Calculated properties

Calculations on Sb2S3(100) on a Tb2O2Te(101) substrate with r2SCAN+rVV10 yield a work of separation W_sep of 0.447 J m-2, a shortest distance across the interface of 2.73 Å and an interfacial dipole of 1.10 eV. With r2SCAN+rVV10, we obtain for SrNb6O16(010) on a BaO2(001) substrate a work of separation W_sep of 0.974 J m-2, a shortest distance across the interface of 2.11 Å and an interfacial dipole of 1.52 eV. Calculations on Ta(110) on a MgTe2O5(010) substrate with r2SCAN+rVV10 (remark: this method failed a lab check: work of separation) yield a work of separation W_sep of 4.55 J m-2. Calculations on F-43m YNiSb(100) on P4/nmm TmOI(001) with r2SCAN+rVV10 yield a work of separation W_sep of 0.521 J m-2, a shortest distance across the interface of 2.70 Å and an interfacial dipole of 0.525 eV. Calculations on MnGa(001) on a bcc W(100) substrate with r2SCAN+rVV10 yield a work of separation W_sep of 4.22 J m-2 and a shortest distance across the interface of 2.45 Å. With r2SCAN+rVV10, we obtain for P63/mmc RhTe(10-11) on P-6m2 MoP(10-11) a work of separation W_sep of 2.24 J m-2, a shortest distance across the interface of 2.22 Å and a contact potential difference of 0.265 eV. With r2SCAN+rVV10, we obtain for CaO(100) on a BaMg2Sb2(0001) substrate a work of separation W_sep of 0.774 J m-2, a shortest distance across the interface of 2.02 Å and an interfacial dipole of -1.63 eV. Calculations on BiSe2(10-1) on a CaAgP(10-10) substrate with r2SCAN+rVV10 yield a work of separation W_sep of 1.72 J m-2, a shortest distance across the interface of 2.30 Å and an interfacial dipole of 2.13 eV. Calculations on Fm-3m HfN(100) on P42/mnm FeF2(001) with r2SCAN+rVV10 (remark: this method failed a lab check: work of separation) yield a work of separation W_sep of 2.13 J m-2. Calculations on R-3m Sb2Te3(0001) on R-3c Al2O3(0001) with r2SCAN+rVV10 yield a work of separation W_sep of 0.424 J m-2, a shortest distance across the interface of 3.00 Å and an interfacial dipole of -0.717 eV. Calculations on an Ag(111)/HfGeO4(001) stack with r2SCAN+rVV10 (remark: this method failed a lab check: a work of adhesion's change between two substrates) yield a work of separation W_sep of 0.590 J m-2, an adhesion energy Wad (capped at twice the metal's surface energy) of 0.590 J m-2 and a contact angle of 122 degrees. Calculations on PrH2(111) on a LaH2(111) substrate, coincidence cell 2 with r2SCAN+rVV10 yield a work of separation W_sep of 0.901 J m-2, a shortest distance across the interface of 2.37 Å and a contact potential difference of 0.218 eV. Calculations on CaTiO3(001) on a La2Si2O7(011) substrate with r2SCAN+rVV10 yield a work of separation W_sep of 0.940 J m-2, a shortest distance across the interface of 2.30 Å and an interfacial dipole of 0.226 eV. With r2SCAN+rVV10, we obtain for C2/c LiTa3O8(010) on P-31m CaSb2O6(11-20) a work of separation W_sep of 2.03 J m-2, a shortest distance across the interface of 1.96 Å and an interfacial dipole of -0.0906 eV. With r2SCAN+rVV10, we obtain for TaN(10-10) (P-62m) on a Ga2Te5(100) substrate (remark: this method failed a lab check: work of separation) a work of separation W_sep of 2.12 J m-2. With r2SCAN+rVV10, we obtain for TbAs(100) on a GaAs(110) substrate (remark: this method failed a lab check: work of separation) a work of separation W_sep of 0.552 J m-2. With r2SCAN+rVV10, we obtain for TiO(20-1) on a ZrSi2(021) substrate a work of separation W_sep of 2.14 J m-2, a shortest distance across the interface of 2.44 Å and a contact potential difference of -1.97 eV. With r2SCAN+rVV10, we obtain for SmRh(100) on a Mo(100) substrate a work of separation W_sep of 4.50 J m-2, a shortest distance across the interface of 2.47 Å and a contact potential difference of 0.232 eV. Calculations on Ag(110) on a CsPbCl3(110) substrate, coincidence cell 2 with r2SCAN+rVV10 (remark: this method failed a lab check: work of separation) yield a work of separation W_sep of 0.509 J m-2. Calculations on Fm-3m LaTe(100) on I-42m Cu2ZnGeS4(001) with r2SCAN+rVV10 (remark: this method failed a lab check: work of separation) yield a work of separation W_sep of 1.50 J m-2. Calculations on Ta(110) on a Bi2Se3O10(11-1) substrate with r2SCAN+rVV10 (remark: this method failed a lab check: work of separation) yield a work of separation W_sep of 5.60 J m-2. With r2SCAN+rVV10, we obtain for GeF2(101) on a BeSiN2(010) substrate a work of separation W_sep of 1.87 J m-2, a shortest distance across the interface of 1.62 Å and an interfacial dipole of -0.376 eV. Calculations on ZnSe(110) on an ilmenite-type CaSnO3(10-14) substrate with r2SCAN+rVV10 yield a work of separation W_sep of 1.10 J m-2, a shortest distance across the interface of 1.95 Å and an interfacial dipole of 0.442 eV. With r2SCAN+rVV10, we obtain for P-3m1 MgBr2(0001) on Pnma Ca2SiO4(100) a work of separation W_sep of 0.258 J m-2, a shortest distance across the interface of 2.99 Å and an interfacial dipole of 0.165 eV.